We ran PBEsol on CoRb2I4 (P2_1/m) and found that its largest local spin magnetic moment μ_spin is 2.254 μB.
We ran PBEsol on a (110) slab of CoMoSi (F-43m) (5.8 Å thick) and found that its WF is 4.81 eV.
When a substitutional iron impurity at the manganese site in GaMnGe (P4/nmm) (1/8 substitution) is calculated with PBEsol, the DOS within ~0.4 eV of E_F is 0.561 states/eV per atom, the spin polarization near the Fermi level is -40.58 %, the net spin magnetic moment per cell is 11.48 μB and the largest local spin magnetic moment μ_spin is 1.907 μB.
When V3Ta3N10 (Amm2) is calculated with MACE-MPA-0 (machine-learned potential) (remark: doubtful: the cell and its end members may not have kept one structure), the enthalpy of mixing ΔH_mix from the Cmcm end members Ta3N5 and V3N5 is 32.54 meV per atom.
We ran r2SCAN on Cu2IrMg3 (P-3m1) and found that its E_f is -0.19 eV atom⁻¹.
We ran r2SCAN+SOC on a (11-20) slab of Cu2CaAs2 (P-3m1) (4.0 Å thick) (remark: doubtful: it includes the strain energy of another functional's geometry) and found that its E_surf is 0.67 J/m².
When Cd2Hg2ZnS5 (I-4m2) is calculated with LDA, the electron band mass is 0.07 m0.
When In3Ti2Hf3 (P6_3/mcm) is calculated with GAM (remark: doubtful: it includes the strain energy of another functional's geometry), the E_f is -0.09 eV atom⁻¹.
We ran PET-OMAD-S (machine-learned potential) on Ba3Mo2O9 (R-3c) and found that its bulk modulus B is 75 GPa.
We ran r2SCAN on Ni9TiSb2 (P4/mmm) and found that its a-axis lattice constant is 3.662 Å and its c is 10.90 Å.
We ran r2SCAN on a (101) slab of In3La5 (I4/mcm) (8.3 Å thick) and found that its DOS within ~0.2 eV of E_F is 1.061 states/eV per atom.
When HgAgLiBr4 (I-4) is calculated with PET-OMat-S (machine-learned potential), the elastic constant C44 is 6.02 GPa, the highest phonon frequency at q = 0 for the cell used in the calculation is 288.8 cm-1, the enthalpy of mixing ΔH_mix from the I-4 end members Li2HgBr4 and Ag2HgBr4 is -0.202 meV per atom, the ν (Hill average) is 0.306, the speed of sound (longitudinal, polycrystalline) is 1.815 km s⁻¹ and the aggregate shear-wave velocity V_S is 0.960 km s⁻¹.